First-principles data

r2SCAN+rVV10//rev-vdW-DF2 run on NCCN* → 2 CN* on Ru(0001) (remark: the same calculation in rev-vdW-DF2 missed its lab check) finished: activation barrier from the adsorbed reactant = 0.31 eV
RPBE//rev-vdW-DF2 run on reaction MoH(EtCp)2* → MoH(EtCp)* + (EtCp)* on Mo(110) finished: activation barrier from the adsorbed reactant = 0.03 eV